DFT results

[PET-MAD-S 1.6 (machine-learned potential)] PbSnSTe(010) surface (space group P2_1/m, No. 11), film thickness 6.5 Å: surface energy = 0.41 J/m2
[HSE06+D3(BJ)] Hf4S5Te3 (space group Pm, No. 6), neutral Hf self-interstitial, supercell of 24 atoms: calculated gap between filled and empty levels = 0.000 eV
[DFT-r2SCAN] Ba2ZnAgPb2 (space group C2/m, No. 12): calculated band gap = 0.00 eV
[DFT-PBEsol] YbPtGe (space group Pnma, No. 62): formation energy = -1.03 eV/atom
[DFT-PBEsol] Sc6BiO12(10-11) surface (space group R-3, No. 148), film thickness 11.9 Å: surface energy = 1.31 J/m2
[r²SCAN+rVV10] ZrRuPdGa (space group I-4m2, No. 119), neutral Ru-on-Pd antisite defect, pure-element reservoirs, 32-atom supercell: formation energy = 0.20 eV
[DFT-r2SCAN] Cr3Si-type Nb3Si, Si-site Cd, 1/8 substitution: density of states within about 0.4 eV of the Fermi level = 1.024 states/eV per atom
[rVV10] Hf3Te2 (space group I4/mmm, No. 139): density of states within about 0.4 eV of the Fermi level = 0.657 states/eV per atom